Compound, Symmetry, Case, Functional, Remark, E_f [eV]
orthorhombic ordered CoTeCl₀.₅Br₀.₅, "Pmm2, No. 25", "neutral Te-site vacancy (site 2 of 2), 24-atom supercell, elemental reference states", HSE06, doubtful: it includes the strain energy of another functional's geometry, -0.59